First-principles data

According to DFT (PBE), Co5SiC2 (I4/mcm) has a highest spin magnetic moment among all atomic sites of 0.160 μB.
At the rev-vdW-DF2 level, In2Ga2P3Sb (P3m1) shows a density of 4.773 g/cm^3, a nearest-neighbor distance averaged over all atoms of 2.507 Å, an a-axis length of 4.122 Å, a cell parameter along the c axis of 13.80 Å and an average distance from the P site to its 4 nearest neighbors of 2.499 Å.
At the DFT (PBEsol) level, PbSnS2 (Cm) shows an atomic volume of 24.7 Å3/atom.
At the SevenNet-l3i5 (machine-learned potential) level, hexagonal tungsten disilicide (P6_222) (+2.4% biaxial strain in the (0001) plane, other dimensions held) shows a lowest q = 0 optical phonon frequency ν_opt (minus sign if imaginary) of 85.71 cm⁻¹.